Computed values

With DFT-r2SCAN, we obtain for wurtz-kesterite CZSiS (biaxially strained by -1.2% in the (100) plane) a total energy per atom referenced to zero strain of 2.278 meV atom⁻¹ and an average in-plane stress (tensile positive) of -1.716 GPa.
Calculations on Al2InP3 (space group Imm2) (biaxially strained by +1.2% in the (001) plane) with DFT-r2SCAN yield a total energy per atom referenced to zero strain of 2.386 meV atom⁻¹ and an average in-plane stress (tensile positive) of 1.440 GPa.
With DFT-r2SCAN, we obtain for GaInSSe2 (space group Cc) (biaxially strained by -0.5% in the (010) plane) a total energy per atom referenced to zero strain of 0.289 meV atom⁻¹ and an average in-plane stress (tensile positive) of -0.354 GPa.
With rVV10, we obtain for α-diarsenic triselenide (uniaxial strain ε = -3% along [001]) a total energy per atom referenced to zero strain of 5.183 meV atom⁻¹ and a uniaxial tensile stress (negative in compression) of -2.023 GPa.